[B3LYP-D4/C-PCM] the intermediate in the aqueous cleavage of the Si-O bond of Si(CH3)2(OH)-OSiH3 (a cluster model of a low-k organosilicate) by F⁻ with NH4⁺, 3 further explicit waters, etchant at 1 mol/L, its parts already together, associative path; at this point: adduct: r(Si–O_leaving) = 1.795 Å, d(Si–F) of the new bond = 1.913 Å, angle between the newly formed bond and the leaving-group bond = 173 degrees
[r²SCAN+rVV10//rev-vdW-DF2] reaction Ti(cyclo[CCHCHCHCH])* → Ti* + cyclo[CCHCHCHCH]* on Al-terminated γ-TiAl(110) precovered with 15.3 Al per nm², 1.37 nm² surface supercell (remark: this method puts whole depositions too far uphill; the surface itself rearranges; the layer rearranges into a higher form than its reference, and a lower one may exist; the energy of spin polarization is rev-vdW-DF2's; the slab's lower magnetic state isn't used): surface reaction energy ΔE, each adsorbate in its own cell = 1.96 eV
[r²SCAN ΔSCF] W(001)/orthorhombic Hf0.5Zr0.5O2/W(001) stack with 6.0 extra O atoms per nm², W atom (bonded to 2 O at 2.07 to 2.20 Å and 6 W at 2.52 to 3.19 Å; 2.1 Å from the defect's centre; in the electrode's outer plane that the polarization points away from) at an O vacancy (1.4 Å outside the electrode's outer plane that the polarization points away from) in a stack (remark: atoms' shifts narrowly missed their lab check; one small model of the interface; the stack has a lower, rebuilt form; atoms move off their sites; the defect has rebonded away from its first site): W 4f chemical shift relative to the same atom in the absence of the defect = -0.11 eV
[rev-vdW-DF2] alpha-cristobalite SiO2 (101) surface carrying 4.9 × 10¹⁴ single silanols/cm², band of the Hf-O stretch of OH bonded to Hf (one mode per cell) at the reacting site after the step Hf-O-H* + ZnEt2 → Hf-O-ZnEt* + C2H6 (earlier: HfCl4 binds at O-H and loses Cl as HCl, then H2O replaces the grafted group's Cl with OH, releasing HCl (three times)), 1.6 nm² supercell (remark: the product may have lower forms): ⟨d⟩ of the stretching bonds = 2.002 Å
[r²SCAN+rVV10] Pt/W(211) (single adatom) (remark: this method missed its lab check on barriers; the program warned about an electronic state; the slab's magnetism may be an artefact): activation energy for adatom hopping along the easiest direction = 0.464 eV
[HSE06 on r²SCAN geometries] In-Ga-Zn oxide (amorphous, 2:3:1 metal atomic ratio), Ga atom (bonded to 5 O; 3.98 Å from the defect) at an O vacancy holding one H (charge +1; as H on metal; the missing O was bonded to 1 In, 1 Ga and 1 Zn; nearest metals In at 1.7 Å, Zn at 2.1 Å, Ga at 2.4 Å, In at 3.2 Å and In at 3.4 Å) (remark: such values missed their lab check; a learned potential made the glass; includes a lasting rearrangement of the glass; the sign means little, as η is near 1): ⁷¹Ga QCC (C_Q) = -19.7 MHz
[r²SCAN ΔSCF on r²SCAN+rVV10 geometries] clean m-HfO2(001), N atom (bonded to 2 C and Hf; one of 2 alike) of intact adsorbed Hf(NMe2)4, adsorbed at an areal density of 0.95/nm² (remark: its lab check passed, but had no case like this; the surface is metastable, as it has a lower form; partly dissociated, with a bond stretched by over 18%; includes a rearrangement of the slab): N 1s binding energy (referenced to the vacuum level of the adsorbate-free surface, calibrated to one measured line) = 402.75 eV
[harmonic transition-state theory on rev-vdW-DF2] MoO2Br2(a) → MoO2Br(a) + Br(a) on the Mo(321) surface with a preadsorbed aluminum density of 5.4 atoms/nm², 1.11 nm² surface supercell (remark: this method missed its lab check on clean surfaces' barriers; may be too fast, as any rise to the separated fragments isn't counted): log10 γ at 300 °C, γ = reaction probability per gas-surface collision = 0.0